First-principles data

Task: estimate the LAK on r²SCAN geometries result for a Zn atom (bonded to 4 O; 3.03 Å from the defect) at an O vacancy (charge 0; the missing O was bonded to 2 Ga and 1 Zn; nearest metals Ga at 1.3 Å, Ga at 1.3 Å, Zn at 3.0 Å, Zn at 3.0 Å and Zn at 3.5 Å) in amorphous In-Ga-Zn oxide (In:Ga:Zn = 1:3:6) (remark: such values missed their lab check; a learned potential made the glass; includes a lasting rearrangement of the glass; the sign means little, as η is near 1).
Answer: C_Q(⁶⁷Zn) -16.2 MHz

Q: What does DFT-r2SCAN give for a Zn atom (bonded to 4 O; 3.94 Å from the defect) at interstitial H (charge -1; as a hydroxyl; nearest metals Zn at 2.5 Å, Ga at 2.7 Å, In at 2.9 Å, Ga at 3.3 Å and Ga at 3.6 Å) in low-density a-InGaZnO4 (ρ = 5.24 g/cm³) (remark: such values missed their lab check; a learned potential made the glass; metals trap two of the electrons, and in HSE06 such forms are almost never as stable as charge +1; includes a lasting rearrangement of the glass)?
A: The C_Q(⁶⁷Zn) is 44.6 MHz and the EFG tensor asymmetry is 0.34.